Simulation summary

## ErGa₂ (P6/mmm), +1% biaxial strain parallel to (10-10), zero out-of-plane strain
PBEsol results
average nearest-neighbor distance ⟨dNN⟩: 2.712 Å
distance from gallium to the closest atom in its first coordination shell: 2.525 Å
longest Ga–neighbour distance in the first coordination sphere: 2.540 Å